DFT-r2SCAN predicts that a Zn atom (bonded to 4 O; 3.83 Å from the defect) at interstitial H (charge -1; as a hydroxyl; nearest metals Ga at 2.4 Å, Zn at 2.5 Å, In at 3.1 Å, Ga at 3.4 Å and Zn at 3.6 Å) in InGaZnO4 (amorphous, low density, 5.53 g/cm³) (remark: such values missed their lab check; a learned potential made the glass; metals trap two of the electrons, and in HSE06 such forms are almost never as stable as charge +1; includes a lasting rearrangement of the glass) has a quadrupole coupling C_Q of ⁶⁷Zn of 16.6 MHz and a field-gradient asymmetry η of 0.41.